Computed values

GaSc$_{2}$AlN$_{4}$ (Pm, No. 6) / PET-OMat-S (machine-learned potential) (remark: doubtful: the cell and its end members may not have kept one structure) / ΔH$_{mix}$ relative to GaAl$_{3}$N$_{4}$ (Pm) and GaSc$_{3}$N$_{4}$ (Pm): 62.08 meV/atom